Calculated properties

We ran transition-state theory on rev-vdW-DF2//r2SCAN+rVV10 on the etch step (*O)3Si(OH) + COF2(g) → (*O)3SiF + COF(OH)(g) (COF2 replacing OH) on OH-terminated a-SiO2, 4.1 OH/nm² (1.45 nm² cell, Si site starting with 1.59, 1.61, 1.64 and 1.65 Å bonds to O) (remark: r2SCAN+rVV10 missed its lab check on barriers; one patch of a glass that a learned potential made; one site of one small amorphous model; the surface is metastable, as it has a lower form) and found that its log10 of the rate of passing over the activation barrier in s⁻¹ per available site, gas reactant at 1 Torr, 25 °C is -14.9, its log10 of the rate of passing over the activation barrier in s⁻¹ per available site, gas reactant at 1 Torr, 250 °C is -8.5, its log10 of the rate of passing over the activation barrier in s⁻¹ per available site, gas reactant at 1 Torr, 600 °C is -4.9, its log10 of the unimolecular rate constant in s⁻¹ at 25 °C, adsorbed state to transition state is -9.7, its log10 of the unimolecular rate constant in s⁻¹ at 250 °C, adsorbed state to transition state is -0.8 and its log10 of the unimolecular rate constant in s⁻¹ at 600 °C, adsorbed state to transition state is 3.9.
We ran transition-state theory on rev-vdW-DF2//r2SCAN+rVV10 on the etch step (*Si)(*SiH)2SiH + CF2(g) → (*Si)(*SiH)SiH-CF2-*SiH (CF2 inserting into the Si-Si chain bond) on slab of Si(110) whose top-layer atoms are each capped with one H (A_cell = 1.25 nm²) (remark: r2SCAN+rVV10 missed its lab check on barriers) and found that its log₁₀[r(1 Torr, 25 °C)/s⁻¹] for reaction from the gas phase (r per free site) is -2.9, its log₁₀[r(1 Torr, 250 °C)/s⁻¹] for reaction from the gas phase (r per free site) is -1.1, its log₁₀[r(1 Torr, 600 °C)/s⁻¹] for reaction from the gas phase (r per free site) is -0.1 and its common logarithm of the rate coefficient in s⁻¹ for crossing the barrier from the adsorbed state at 25 °C is 5.4.